DFT results

formula; symmetry; case; method; remark; result
ZrO₂:(Sc,Cl) in the polar Pca2₁ phase, 6.25% cation-site Sc and 3.12% anion-site Cl; -; stress-free, single Zr₃₀Sc₂O₆₂Cl₂ special quasirandom structure, collective polarization reversal through the Pbcm intermediate with oxygen crossing the cation planes; r²SCAN+rVV10; -; "mean anion displacement between the two polarization states, relative to the cations 0.677 Å; effective charge of an anion over its travel -1.98 e"
AlN; P63mc; ordered alloy with C on 1 of 8 Al sites, wurtzite structure, neutral Al7CN8 cell of symmetry Cm, in tension along [0001], other stresses relaxed; r²SCAN; the cell distorts with no load, and only one orientation of that was followed; "bond distance r_Al–N (bond with the largest elongation, ε_tensile = 0%) 1.952 Å; bond distance r_Al–N (bond with the largest elongation, ε_tensile = 1%) 1.966 Å; bond distance r_Al–N (bond with the largest elongation, ε_tensile = 2.5%) 1.992 Å; bond distance r_Al–N (bond with the largest elongation, ε_tensile = 5%) 2.044 Å; bond distance r_Al–N (bond with the largest elongation, ε_tensile = 7.5%) 2.114 Å; bond distance r_Al–N (bond with the largest elongation, ε_tensile = 10%) 2.211 Å"